First-principles data

At the DFT-PBE level, tetragonal hafnium germanate (I4̄m2) (remark: doubtful) shows an average Hf-site bond length (6 nearest neighbors) of 2.079 Å. At the DFT-PBE level, monoclinic HfZnMgSe₄ (C2/m) shows an average Hf-site bond length (6 nearest neighbors) of 2.705 Å. At the rev-vdW-DF2 level, monoclinic PtHfTe₄ (P2/m) shows an average Hf-site bond length (6 nearest neighbors) of 2.879 Å. At the DFT-PBEsol level, monoclinic HfGeSi₂O₈ (Pm) shows an average Hf-site bond length (6 nearest neighbors) of 2.041 Å. According to DFT-PBE, monoclinic HfSn₂Mg₂O₈ (C2/m) has an average Hf-site bond length (6 nearest neighbors) of 2.113 Å. At the DFT-PBEsol level, HfTiRu2O8 (P2/m) shows an average Hf-site bond length (6 nearest neighbors) of 2.060 Å. At the r2SCAN+D3(BJ) level, WHfS2Se2 (Pm) shows an average Hf-site bond length (6 nearest neighbors) of 2.593 Å. At the r2SCAN+D3(BJ) level, monoclinic HfSSe (P2₁/m) shows an average Hf-site bond length (6 nearest neighbors) of 2.598 Å. According to DFT-PBEsol, monoclinic ordered Zr₀.₅Hf₀.₅O₂ (C2/m) has an average Hf-site bond length (6 nearest neighbors) of 2.082 Å. At the DFT-PBEsol level, WHf5Cr2N8 (Cm) (remark: not the ground state) shows an average Hf-site bond length (6 nearest neighbors) of 2.226 Å. At the DFT-PBE level, monoclinic HfZnTl₂S₄ (C2/m) shows an average Hf-site bond length (6 nearest neighbors) of 2.571 Å. At the DFT-r2SCAN level, BaPbHf2O6 (Cm) shows an average Hf-site bond length (6 nearest neighbors) of 2.079 Å. According to DFT-PBE, monoclinic HfW₃O₈ (P2/m) has an average Hf-site bond length (6 nearest neighbors) of 2.070 Å. At the DFT-PBE level, monoclinic HfSn₃O₈ (P2/m) shows an average Hf-site bond length (6 nearest neighbors) of 2.092 Å. According to DFT-r2SCAN, HfPtP2Cl2 (P2/m) has an average Hf-site bond length (6 nearest neighbors) of 2.615 Å. At the DFT-r2SCAN level, trigonal MoHfCdO₆ (P312) (remark: doubtful) shows an average Hf-site bond length (6 nearest neighbors) of 2.062 Å. At the DFT-PBE level, ZrHf5N6 (C2/m) shows an average Hf-site bond length (6 nearest neighbors) of 2.265 Å. According to DFT-PBE, WHf2SnS8 (C2/m) has an average Hf-site bond length (6 nearest neighbors) of 2.550 Å.